Simulation summary

La2Mn3Si5 (space group P-1)
functional: r2SCAN
maximum spin moment within an atomic sphere: 3.18 μB
altermagnetic stabilisation energy, min E_other − min EAM: -74 meV per magnetic atom

RuBiAsO (space group P4/nmm)
functional: r2SCAN
CIELAB lightness L*: 74
CIELAB a* (+ red, − green): -1
b*: 4
CIE 1976 a,b chroma: 4

TiVO4 (space group C2221)
functional: HSE06
largest unsigned sphere-projected magnetic moment among vanadium sites: 0.80 μB

PtInGa₃ (space group P2₁/m)
functional: r2SCAN
reflectivity for light of wavelength 450 nm: 71 %
reflectivity for light of wavelength 550 nm: 70 %
reflectivity for light of wavelength 633 nm: 69 %
reflectivity for light of wavelength 650 nm: 70 %